At the HSEsol level, the (0 1 0) facet of Sc6GeSe2S3 [C2/m, monoclinic] (5.6 Å thick) shows a work function Φ of 2.87 eV.
At the LDA (VWN) level, PbGeSe2 [Cm, monoclinic] (remark: doubtful: it includes the strain energy of another functional's geometry) shows an excess enthalpy over a mechanical mixture of R-3m GeSe and R-3m PbSe of 39.07 meV/atom.
According to DFT-PBEsol, a neutral potassium-site vacancy (11-fold site) in K7NbAs4 [Pmn21, orthorhombic] (24-atom host supercell) has a total spin magnetic moment of the cell of 1 μ_B and a maximum atom-resolved spin moment of 0.090 μ_B.
According to DFT-HSE06, niobium at the tantalum position in monoclinic lanthanum tantalate (1/4 substitution) has a calculated maximum gap around the Fermi energy of 4.724 eV and a calculated occupied-unoccupied gap of 4.724 eV.
According to DFT-HSE06, a neutral germanium-site vacancy (next to 2 Ge and 8 Mo) in VMo4Ge3 [C2/c, monoclinic] (32-atom host supercell) has an electronic density of states near the Fermi level (within about 0.4 eV) of 0.512 states/eV per atom.
According to HSE06+D3, Ta3VSe10 [Pm, monoclinic] has an average volume per atom of 32.3 A^3/atom.
At the r2SCAN+D3(BJ)+SOC level, a neutral zinc-site vacancy (site 2 of 2) in Hg2Zn2SeTe3 [P3m1, trigonal] (32-atom supercell, referenced to the pure elements) (remark: doubtful: it includes the strain energy of another functional's geometry) shows an E_f of 2.21 eV.
According to TPSS, lead at the antimony position in PdNiSb [F-43m, cubic] (1/8 substitution) has an electronic density of states near the Fermi level (within about 0.4 eV) of 0.682 states/eV per atom.